r2SCAN on HSE06 geometries gives the scandium–vacancy complex (ScAl–VN) in wurtzite AlN (charge -2, spin 1/2, about C1 symmetry, nucleus: N with 4 Al at 1.86 to 1.97 Å, 3.53 Å from the atom with the most spin) (remark: in a test radical the isotropic part was over 25% off the all-electron value) a ¹⁴N isotropic hyperfine coupling constant of 28.8 MHz and a ¹⁴N anisotropic hyperfine constant b (A∥ = a + 2b) of 2.40 MHz.
r2SCAN on HSE06 geometries predicts that the iron–silicon complex (FeGa–SiGa) in wurtzite GaN [P63mc] (charge +1, spin 5/2, about C1 symmetry, nucleus: N with 3 Ga at 1.94 to 1.96 Å and 1 Fe at 1.96 Å, 1.96 Å from the atom with the most spin) (remark: in a test radical the isotropic part was over 25% off the all-electron value) has a ¹⁴N isotropic hyperfine coupling constant of 6.50 MHz and a ¹⁴N anisotropic hyperfine constant b (A∥ = a + 2b) of 1.04 MHz.